| compound | symmetry | method | density [g/cm³] | mean distance to the nearest neighbour [Å] | lattice constant a [Å] | lattice constant b [Å] | lattice constant c [Å] | mean distance from Co to its 6 nearest neighbours [Å] |
|---|---|---|---|---|---|---|---|---|
| CrCoTe2Br2 | P-1 | rVV10 | 5.743 | 2.582 | 7.074 | 7.366 | 7.419 | 2.583 |